| Crystal | Symmetry | Case | Method | Remark | Result |
|---|---|---|---|---|---|
| NbSi4C5 | I-4m2 | - | r2SCAN | - | E_f -0.1 eV atom⁻¹ |
| Li8VO6 | R-3 | - | PW91 | doubtful: the average over energy may be far from the value at the Fermi level itself, and can even change the other way | D(E) averaged from about 0.4 eV below to about 0.4 eV above EF 0.241 states/eV per atom |
| MgSnSeTe | P4/mmm | - | PET-MAD-S 1.6 (machine-learned potential) | - | bulk modulus K 49 GPa |
| Y2OTe2 | P-6m2 | +1% uniaxial strain along [0001] | HSE06 | - | calculated band gap Eg 1.2 eV |
| SrMgHfTiO6 | F-43m | - | HSEsol | - | calculated smallest direct gap 2.997 eV |
| Al4P3As | I-42m | - | mBJ | - | calculated smallest direct gap 2.330 eV |
| Ge6SSe2Te3 | C2/m | at 1.5 GPa | PBE | - | distance from selenium to the furthest atom in its first coordination sphere 2.827 angstrom; (V − V0)/V0 -2.622 % |
| ordered NbAs0.25P0.75 | Cc | Cc order with 38% unlike pairs | LDA | - | E_f -1.0 eV atom⁻¹ |